{"formula": "O vacancy in the interfacial region between an amorphous Al2O3 film and the SnO(001) substrate", "case": "2.6 Å from interface 2 in a-Al2O3, coordinated by 3 Al", "xc": "HISS", "remark": "one site in one model; one charge is only metastable; the same calculation in HSE06 missed its lab check", "(+1/0) charge transition level above the VBM of SnO [eV]": -0.05}